We ran r²SCAN on Hf on Al's site next to interstitial H in alpha-Al2O3 (R-3c) (charge 0, C3 symmetry, local vibrational mode: the 2nd highest of 2, 2-fold degenerate) and found that its change in harmonic wavenumber upon deuteration at the defect's H site is -327.7 1/cm and its harmonic H/D frequency ratio with the defect's H replaced by D is 1.359.
When the C-N pair (C$_{\mathrm{Si}}$–N$_{\mathrm{Si}}$) in diamond cubic silicon (charge 0, C3v symmetry, local vibrational mode: the highest of 2, 2-fold degenerate) is calculated with r²SCAN, the change in harmonic wavenumber when the defect's carbon-12 atom is replaced by carbon-13 is -23.0 1/cm.
We ran r²SCAN on the B-S pair (B$_{\mathrm{Si}}$–S$_{\mathrm{O}}$) in alpha-quartz silica (charge -1, C1 symmetry, local vibrational mode: the highest of 2, in a phonon gap) (remark: its lab check passed, but had no case like this) and found that its change in harmonic wavenumber when the defect's boron-11 atom is replaced by boron-10 is 20.5 1/cm.
We ran r²SCAN on the H interstitial in zinc-blende indium phosphide (charge +1, C3v symmetry, local vibrational mode: the highest of 4 found about its light atoms, mainly a stretch of P-H) (remark: further local modes may be missing) and found that its change in harmonic wavenumber upon deuteration at the defect's H site is -667.3 1/cm and its harmonic H/D frequency ratio with the defect's H replaced by D is 1.395.
We ran r²SCAN on Si on Hf's site next to Sn on Hf's site in monoclinic HfO2 (P21/c) (charge +1, C1 symmetry, local vibrational mode: the 2nd highest of 3) (remark: its lab check passed, but had no case like this) and found that its harmonic vibrational frequency shift on substituting ³⁰Si for the defect's ²⁸Si is -7.8 1/cm and its harmonic wavenumber shift Δν for ¹⁸O-for-¹⁶O substitution at one oxygen atom 1.66 Å from the defect's silicon is -18.5 1/cm.
We ran r²SCAN on S on Ge's site next to interstitial O in diamond-cubic Ge (Fd-3m) (at the measured lattice, charge 0, C1 symmetry, local vibrational mode: the 3rd highest of 4, mainly a stretch of Ge-S) and found that its harmonic isotope shift for ³²S → ³⁴S at the S atom of the defect is -8.4 1/cm.
We ran r²SCAN on the C-H pair (C$_{\mathrm{O}}$–H$_{\mathrm{i}}$) in c-indium oxide (charge +1, C1 symmetry, local vibrational mode: the 3rd highest of 6, a bend or wag of H across its bond to C) and found that its change in harmonic wavenumber when the defect's carbon-12 atom is replaced by carbon-13 is -0.9 1/cm and its harmonic wavenumber shift Δν for ¹⁸O-for-¹⁶O substitution at one oxygen atom 1.49 Å from the defect's carbon is -1.2 1/cm.
We ran r²SCAN on the Al-H pair (Al$_{\mathrm{Si}}$–H$_{\mathrm{i}}$) in 4H-silicon carbide (P6$_3$mc, #186) (4H polytype, charge 0, Cs symmetry, local vibrational mode: the 2nd highest of 4, a bend or wag of H across its bond to C) and found that its change in harmonic wavenumber upon deuteration at the defect's H site is -317.9 1/cm, its harmonic H/D frequency ratio with the defect's H replaced by D is 1.317 and its Δν$_{harm}$ (¹²C→¹³C, one C at 1.10 Å from defect H) is -4.3 1/cm.
We ran r²SCAN on the Al-O pair (Al$_{\mathrm{Ga}}$–O$_{\mathrm{i}}$) in InGaZnO$_4$ (IGZO) (P2/m, #10) (Ga and Zn ordered in rows, charge +2, C1 symmetry, local vibrational mode: the 5th highest of 5, mostly of atoms other than the defect's O and Al) (remark: its lab check passed, but had no case like this; may lie within the host's longitudinal optical band) and found that its isotopic shift in harmonic frequency when the defect's ¹⁶O is replaced by ¹⁸O is -2.0 1/cm.
We ran r²SCAN on the Fe-Si pair (Fe$_{\mathrm{Ga}}$–Si$_{\mathrm{Ga}}$) in wurtzite gallium nitride (P6$_3$mc, #186) (charge +1, C1 symmetry, local vibrational mode: the 5th highest of 7, in a phonon gap) (remark: its lab check passed, but had no case like this) and found that its harmonic vibrational frequency shift on substituting ³⁰Si for the defect's ²⁸Si is -5.7 1/cm.
We ran r²SCAN on the P-P pair (P$_{\mathrm{Si}}$–P$_{\mathrm{Si}}$) in beta-silicon nitride (charge -2, C1 symmetry, local vibrational mode: the highest of 4 found about its light atoms, mainly a stretch of N-P) (remark: further local modes may be missing) and found that its Δω$_{harm}$ (¹⁴N → ¹⁵N at an N site 1.53 Å from the defect P) is -32.4 1/cm.
When N on As's site next to interstitial H in zinc-blende GaAs (F-43m) (charge +1, C3v symmetry, local vibrational mode: the 2nd highest of 4, a bend or wag of H across its bond to N, 2-fold degenerate) is calculated with r²SCAN, the change in harmonic wavenumber upon deuteration at the defect's H site is -225.3 1/cm, the harmonic H/D frequency ratio with the defect's H replaced by D is 1.346 and the isotopic shift in harmonic frequency on replacing the defect's ¹⁴N with ¹⁵N is -2.1 1/cm.